DFT results

Within HSE06, interstitial As in diamond cubic Si in Fd-3m (charge +1) (remark: from a small supercell, whose images affect the defect strongly) is found to have a d_NN(As–Si) of 2.36 angstrom, an As–Si stretching force constant for the nearest Si atom of 7.8 eV/Å², a d(As–Si) for the 2nd closest Si atom of 2.41 angstrom, a bond-stretching force constant between arsenic and its 2nd closest silicon atom of 5.7 eV/Å², an As–Si distance (3rd to 4th nearest Si atoms) of 2.48 angstrom and an As–Si stretching force constant for the 3rd to 4th nearest Si atoms of 4.6 eV/Å².